Calculations on an Al atom (in AlClHO; bonded to O and Cl, and to 3 O of the surface) of the adsorbed product of the step O-AlCl2* + H2O → O-AlCl(OH)* + HCl (earlier: AlCl3 monomer binds at O-H and loses Cl as HCl) on hydroxylated α-Al₂O₃(0001) surface with 15.3 bridging OH groups per nm² (0.73 nm⁻² coverage) with PBEsol ΔSCF on r²SCAN+rVV10 geometries (remark: its lab check passed, but had no case like this; the product may have lower forms) yield a core-level Al 2p3/2 binding-energy shift (relative to the substrate's own line) of 0.72 eV.
Calculations on a surface Al atom (bonded to 6 Ru and 4 Al, and to Al of the adsorbate; 0.1 Å below the adsorbate-free surface's top heavy atom) beside intact adsorbed Al(NMe2)3 on bare RuAl(110) (coverage 1.00 per nm²) with PBEsol ΔSCF on r²SCAN+rVV10 geometries (remark: its lab check passed, but had no case like this) yield a core-level Al 2p3/2 binding-energy shift (relative to the substrate's own line) of 0.19 eV.
Calculations on an Al atom (bonded to 3 N) of gaseous tris(diethylamido)aluminium (Al(NEt2)3) (molecule in vacuo) with PBEsol ΔSCF on r²SCAN+rVV10 geometries (remark: its lab check passed, but lacked some of these elements) yield a core-level Al 2p3/2 binding-energy shift (relative to Al bonded to 3 Cl in gaseous AlCl3) of -4.03 eV.
With r²SCAN ΔSCF on r²SCAN+rVV10 geometries, we obtain for a surface Al atom (bonded to 6 Ni and 3 Al, and to O of the adsorbate; 0.2 Å above the adsorbate-free surface's top heavy atom) beside intact adsorbed MoOCl4 on clean NiAl(110) (1.08 nm⁻² coverage) (remark: its lab check passed, but had no case like this; may be in another magnetic state; at best metastable, as a reacted form is lower) a core-level Al 2p3/2 binding-energy shift (relative to the substrate's own line) of 0.34 eV, an initial-state part of the Al 2p3/2 shift (relative to the substrate's own line) of 0.34 eV and a final-state (screening) part of the Al 2p3/2 shift (relative to the substrate's own line) of 0.00 eV.
With r²SCAN ΔSCF on r²SCAN+rVV10 geometries, we obtain for a surface Al atom (bonded to 3 N, and to Cl of the adsorbate; level with the adsorbate-free surface's top heavy atom; Al-N 1.79 to 1.92 Å, Al-adsorbate Cl 2.51 Å) beside reacted AlCl3 (split into AlCl2 (on Al and N) and Cl (on Al)) on clean AlN(101̄0) (1.08 nm⁻² coverage) (remark: its lab check passed, but had no case like this; other products may be lower) a core-level Al 2p3/2 binding-energy shift (relative to the substrate's own line) of 0.74 eV, an initial-state part of the Al 2p3/2 shift (relative to the substrate's own line) of 0.63 eV and a final-state (screening) part of the Al 2p3/2 shift (relative to the substrate's own line) of 0.11 eV.
With PBEsol ΔSCF on r²SCAN+rVV10 geometries, we obtain for an Al atom (in C4H10AlO; bonded to O and C, and to 2 O of the surface) of the adsorbed product of the step O-H* + AlMe2(OiPr) → O-AlMe(OiPr)* + CH4 on α-cristobalite SiO₂(101) surface with 4.9 single silanol groups per nm² (0.61 nm⁻² coverage) (remark: not checked against measurements; the product may have lower forms) a core-level Al 2p3/2 binding-energy shift (relative to Al bonded to O and 2 C in gaseous AlMe2(OiPr)) of -0.08 eV.
With HSE06 ΔSCF on r²SCAN+rVV10 geometries, we obtain for an Al atom (in C4H10Al; bonded to 2 C, and to 2 O of the surface) of the adsorbed product of the step O-H* + AlEt3 → O-AlEt2* + C2H6 on hydroxylated m-HfO₂(1̄11) slab with 2.3 singly coordinated and 2.3 bridge-bonded OH groups per nm² of surface (0.76 nm⁻² coverage) (remark: not checked against measurements; the product may have lower forms) a core-level Al 2p3/2 binding-energy shift (relative to Al bonded to 3 C in gaseous AlEt3) of -1.16 eV.